First-principles data

rhombohedral CoPdO3 [R-3], neutral native Co interstitial (Co_i), 40-atom supercell
functional: DFT-r2SCAN
DOS within ~0.4 eV of EF: 0.668 states/eV per atom

tetragonal MgNiSi [I4/mmm], neutral missing Ni atom (VNi), pure-element reservoirs, 30-atom supercell
functional: DFT-HSE06
remark: doubtful: it includes the strain energy of another functional's geometry
E_f: 1.28 eV

tetragonal BaSc2O4 [I4_1/amd], Sc-site Pb (PbSc), 1 out of 8
functional: DFT-r2SCAN
remark: doubtful
total spin magnetic moment of the cell: 0.500 μB
max. atomic spin moment ms: 0.087 μB

tetragonal NbFe4Pt5 [P4/mmm]
functional: MACE-MPA-0 (machine-learned potential)
remark: without LO-TO splitting
maximum zone-center phonon frequency (no LO-TO splitting): 239 cm-1

La2AuAl7 [P4mm], Pb substituting for Al (site 2 of 5), 1 in 28
functional: OFR2
DOS within ~0.4 eV of EF: 0.409 states/eV per atom

RuCo2Ni [Pmm2], Al substituting for Co (next to 6 Co, 2 Ni and 4 Ru), 1 in 16
functional: DFT-PBEsol
DOS within ~0.4 eV of EF: 1.253 states/eV per atom
spin polarization near the Fermi level: -12.66 %
total spin magnetic moment of the cell: 25.81 μB
max. atomic spin moment ms: 1.607 μB

Mn [P63/mmc], neutral Mn interstitial, 36-atom cell, from the pure elements
functional: MEAM (force field)
E_f: 1.86 eV

CdAlAsSe [R3m], Hg substituting for Al, 1 in 7
functional: DFT-HSE06
energy of substitution: 2.56 eV

tetragonal La2Fe2GeSi [P4mm], Si-site Sn (SnSi), 1 out of 4
functional: r2SCAN+SOC
energy of substitution: 0.99 eV

tetragonal SrHfPd2(110) [P4/mmm], 7.2 Å thick layer
functional: MACE-MPA-0 (machine-learned potential)
surface energy per unit area: 0.76 J m⁻²

Co2PtAl3, (110) film, about 8 Å thick (on the ordered crystal's own axes), with Ga for the outermost Al
functional: DFT-r2SCAN
remark: doubtful
vacuum work function: 4.95 eV

monoclinic Mg2VO3 [C2/m], neutral missing O atom (Va_O) (next to 3 Mg and 3 V), 48-atom supercell
functional: DFT-PBEsol
avg. 1NN radial relaxation around the defect (+ outward, − inward): -0.081 Å
largest host-atom relaxation distance: 0.279 Å

orthorhombic SrMg2Rh(001) [Cmcm], 8.0 Å thick layer
functional: DFT-PBEsol
vacuum work function: 3.48 eV

InAl3B4As8 [Cm]
functional: TM
DOS within ~0.4 eV of EF: 0.091 states/eV per atom

orthorhombic RuWO5 [Pmma], neutral missing O atom (VO) (next to 2 Ru), 28-atom supercell
functional: revTPSS
DOS within ~0.4 eV of EF: 0.348 states/eV per atom

orthorhombic HBiSe2O6 [Cmc2_1], Bi-site Ge (GeBi), 1 out of 4
functional: r2SCAN+D3(BJ)
remark: doubtful
total spin magnetic moment of the cell: 1 μB